Calculated properties

formula	symmetry	functional	result
LiMnPuO₆	No. 163	r2SCAN shifted to the HSE06 gap	refractive index at 589 nm (across c) 2.83; refractive index at 589 nm (along c) 2.32
LaInSe₂	No. 38	r2SCAN+rVV10	electron mass (along b) 0.42 m_e; electron mass (along a) 0.50 m_e; electron mass (along c) 3.7 m_e
CaNiSi	No. 12	r2SCAN	mean Bader basin volume (Ca) 14.4 Å³; mean Bader basin volume (Ni) 20.2 Å³; mean Bader basin volume (Si) 21.8 Å³
Fr₂AgAlI₆	No. 225	r2SCAN+rVV10 shifted to the HSE06 gap	refractive index at long wavelengths 2.25; electronic permittivity 5.06; refractive index at 589 nm 2.28; onset of direct absorption at 1 per μm 1.25 eV; calculated onset above band gap 0.44 eV; onset of direct absorption at 10 per μm 4.12 eV